Computed values

Pb3P2Se6 in P-3, #147, +2% uniaxial strain along [1-100]
functional: GGA-PBEsol
hole mass (harmonic mean over directions): 0.280 m_e
energy relative to the unstrained cell: 0.617 meV/atom
uniaxial stress, positive in tension: 0.363 GPa

CdZn4S2Se3 in R3m, #160, +2.4% biaxial strain in the (0001) plane
functional: r2SCAN meta-GGA
hole mass (harmonic mean over directions): 0.425 m_e
energy relative to the unstrained cell: 9.698 meV/atom
mean in-plane stress, positive in tension: 2.867 GPa

NaHSe in P4/nmm, #129
functional: rev-vdW-DF2
hole mass (harmonic mean over directions): 1.113 m_e
median energy of the optical transitions: 6.231 eV

Li2Ga2O3Te in C2, #5
functional: DFT-LDA
hole mass (harmonic mean over directions): 1.394 m_e